Calculated properties

## monoclinic hafnia, hydrogen in an interstitial position next to hydrogen in an interstitial position, charge 0
r²SCAN results
net Bader charge of one hafnium atom located 2.0 Å from the centre of the defect: 2.63 e
mean Bader charge on 2 O atoms at 2.1 Å from the defect centre: -1.29 e
average Bader charge of 2 O atoms 2.2 Å from the defect center (lower-valued of 2 types at that distance): -1.33 e
O QTAIM charge (single atom, 2.2 Å from the defect centre, higher-valued of 2 site types there): -1.29 e
net Bader charge of one oxygen atom located 2.6 Å from the centre of the defect: -1.35 e
mean Bader charge on 2 Hf atoms at 2.7 Å from the defect centre: 2.65 e